Computed values

| Formula | Symmetry | Case | Functional | Result |
|---|---|---|---|---|
| sodium lithium zirconium oxide Na2Li2ZrO4 | C2/m, no. 12 | - | MACE-MPA-0+D3(BJ) (machine-learned potential) | K0 70 GPa |
| titanium ruthenium silicide Ti4Ru5Si | P4/mmm, no. 123 | (1 0 1) face, 11.9 Å thick film | r2SCAN | work function 3.59 eV |